{"formula": "magnesium indium sulfide (MgIn₅S₈)", "sg": "R-3m", "case": "(10-11) facet", "xc": "r2SCAN", "surface energy σ [J/m^2]": 0.24}
{"formula": "CdBeSe2", "sg": "Pna21", "xc": "r²SCAN+rVV10", "K_0 [GPa]": 66}
{"formula": "scandium nickel boride (ScNiB₂)", "sg": "Pnma", "xc": "r2SCAN", "atomic volume [Å^3/atom]": 10.3}
{"formula": "mercury beryllium selenide (HgBeSe₂)", "sg": "I-42d", "xc": "AMSET without the carriers' screening of phonons (r²SCAN's bands fitted to HSE06's, with spin-orbit coupling)", "AMSET-calculated electron mobility μ_e at 900 K [cm²/Vs]": 42, "n-type PF_max at 900 K calculated with AMSET [μW/(cm K²)]": 3.4, "AMSET thermopower at n = 10¹⁹ cm⁻³ and T = 900 K [μV/K]": -219, "maximum n-type thermoelectric figure of merit at 900 K for an assumed κ_L": 0.25, "AMSET electron mobility along the second-best axis at 900 K [cm²/Vs]": 46, "inverse electron lifetime due to polar phonons in the impurity-free crystal at 900 K [per ps]": 202.5}